Simulation summary

Zr8CuRuRh2 (I4/mmm, No. 139)
functional: WC
remark: doubtful: it includes the strain energy of another functional's geometry
formation energy per atom: -0.42 eV atom⁻¹